Calculated properties

Task: estimate the r²SCAN result for SrBiF7 (P21/m).
Answer: highest phonon frequency ω_max 574 cm-1, maximum ω_LO(Γ) 574 cm-1, first moment of the normalized phonon density of states 260 cm-1, T_D derived from the average phonon frequency 498 K, largest phonon band gap 66 cm-1 and zero-point energy 48.3 meV atom⁻¹